LDA run on GaSnTe in R3̄m finished: formation energy = -0.13 eV/atom
r2SCAN run on Y₂LuAlO₆ in R3̄, neutral interstitial H, cell size N_atoms = 30 finished: net spin moment of the cell = 1 μB, largest spin moment on one atom = 0.151 μB
HSEsol run on RhNiCuZn in F4̄3m finished: density of states within about 0.4 eV of the Fermi level = 0.610 states/eV per atom
r2SCAN+SOC run on Cu3SbS4 in Pmn21, N substituting for S (site 2 of 3), 1 in 16 finished: density of states within about 0.4 eV of the Fermi level = 0.308 states/eV per atom